First-principles data

AlN(0001) with every outermost Al atom capped, 75% by NH₂ and 25% by NH₃, reaction N-H* + HfCp(OMe)3 → N-Hf(C5H5)(OMe)2* + MeOH (HfCp(OMe)3 = (cyclopentadienyl)trimethoxohafnium), supercell area of 1.00 nm²; r²SCAN+rVV10 (remark: this method missed its lab check on barriers; a lower path may exist; the polar slab has an unscreened field); activation barrier (from the adsorbed state): 1.26 eV; transition-state energy (relative to the separated reactants): 0.46 eV
Cu substituting for Al at the coincidence interface of Al-terminated θ-CuAl2(001) with O-terminated α-quartz SiO2(0001), one antisite atom per 1.08 nm², matched at 3:5 surface cells, rotated by 15°, SiO2 strained by 3.5% and -0.4%; r2SCAN (remark: not checked against measurements; an idealized interface, with no sites tried inside the SiO2; the partner has distorted; a lower structure may exist; the conductor would break within itself first; the fracture surfaces are metastable; the bare oxygen-rich face may have a lower form); free-surface segregation energy from a substitutional site in bulk CuAl2 (negative if bound) (antisite atom on the CuAl2 fracture surface): -0.26 eV
InGaZnO₄ in a low-density amorphous state at 4.75 g/cm³, O atom (bonded to 1 In, 1 Ga and 1 Zn; 2.74 Å from the defect) at interstitial H (charge -1; as H on metal; nearest metals Ga at 1.6 Å, In at 2.9 Å, Zn at 2.9 Å, In at 3.1 Å and Zn at 3.1 Å); HSE06 on r²SCAN geometries (remark: such values missed their lab check; a learned potential made the glass; the structure isn't a minimum in HSE06; usually not the lowest form at this charge; includes a lasting rearrangement of the glass; the sign means little, as η is near 1); quadrupole coupling C_Q of ¹⁷O: -4.45 MHz
α-aluminium oxide in R-3c, rhombohedral, C incorporated on the O sublattice, charge -1, spin 1/2, about C2 symmetry, nucleus: C with 4 Al at 1.88 to 1.97 Å, part of the defect and with the most spin; PBEsol on HSE06 geometries; isotropic ¹³C hyperfine coupling a: 30.1 MHz; axial ¹³C hyperfine coupling b (A∥ = a + 2b): 61.5 MHz; net spin on the atom (in its Voronoi cell): 0.701 electrons
CH₂ on the CH₃-modified CuAl₂(001) slab (θ phase, aluminum termination, initial CH₃ surface density 4.1 per nm²), A = 1.46 nm²; optB88-vdW//rev-vdW-DF2 (remark: the same calculation in rev-vdW-DF2 missed its lab check on clean surfaces; the surface itself rearranges); formation energy (against CH4(g) and H2(g)): 0.09 eV; change in adsorption energy from the clean surface (positive if weaker): -0.11 eV
(2×1)-reconstructed Si(100) surface with one Si–OH and one Si–H per dimer, all Si–OH on the same side of the row, C atom (in C12H33HfN4; bonded to 3 H and C; C-C 1.53 Å; one of 3 alike) of reacted Hf(NEtMe)4 (turned into C12H33HfN4 (with H from the slab, on O)), adsorption density 0.42 nm⁻²; HSE06 ΔSCF on r²SCAN+rVV10 geometries (remark: its lab check passed, but had no case like this; other products may be lower); core-level C 1s binding energy (from the vacuum level of the adsorbate-free surface, calibrated to one measured line): 289.63 eV
free-standing (112) slab of tetragonal (P42/nmc) HfO₂ with 8 cation layers, planes indexed using lattice constants 3.6, 3.6, 5.2 Å, after adsorption of 1 H₂O on each face of the 36 Å² cell; LDA on r²SCAN+rVV10 geometries (remark: not checked against measurements; it may have no barrier to the lower form; only metastable); energy relative to the bulk monoclinic (P21/c) phase and free H2O at 0 K: 328.7 meV per cation
Mo(CH₃NCH₂)* → Mo* + CH₃NCH₂* on the Mo(321) surface; r²SCAN+rVV10//rev-vdW-DF2 (remark: this method puts whole depositions too far uphill); reaction energy (each species adsorbed separately): 0.06 eV
H₃PO₄ attack on an Y(OH)F(H₂O)-OY(OH)₂(H₂O) cluster representing Y₂O₃ with Y–O bond rupture in aqueous medium, 3 additional explicit waters, etchant concentration 1 mol/L, via initial coordination of the entering group to the metal; LC-ωPBE-D3(BJ)/SMD//B3LYP-D4 (remark: this method missed its lab check; the change with temperature is unreliable; the vibrations don't confirm a saddle; the metal has fewer neighbors than in many solids, so may react far more easily than its film; the metal may hold too few waters; ωB97M-V's barriers on metals are below measured ones; forms with a further bridge, which can be much lower, were left out); log10 of the Eyring rate per bond in s⁻¹ (80 °C, 1 mol/L of etchant): 8.5; log10 of the Eyring rate per bond in s⁻¹ (160 °C, 1 mol/L of etchant): 9.4
O-site N dopant in amorphous InGaZnO (In/Ga/Zn = 3/2/1), O site, defect-free cell: d(O–Ga) = 1.91 Å, d(O–In) = 2.17, 2.21 Å, d(O–Zn) = 2.24 Å; HSE06 (relaxed in HSE06) (remark: a learned potential made the glass; not checked against measurements, and a related check on crystals missed; the RPA puts such levels lower in energy; one site in one model); transition level below conduction band (+1/-1): 1.01 eV
(010) surface of fluorinated β-Ga₂O₃, 11.6 F atoms/nm², reaction Ga(OCH3)* + 2 F* → Ga vacancy + GaF2(OCH3)(g) at a top Ga atom (originally bonded to 3 F and 2 O), cell area 1.37 nm²; r²SCAN+rVV10 (remark: not checked against measurements; the surface is metastable, as it has a lower form); desorption energy of the etch product: 5.35 eV
4H-SiC in P63mc, S on C's site, on the hexagonal site of C, net spin 1 μB at charge +1 and 0 μB at charge 0; HISS + one-dimensional multiphonon theory with HSE06 coupling (remark: from an extrapolated curve; near or past the s-wave limit, so it only shows fast capture; such values missed their lab check badly, and real capture can be far faster); direct multiphonon capture cross-section at 300 K (electron capture at charge +1): 3.2e-13 cm²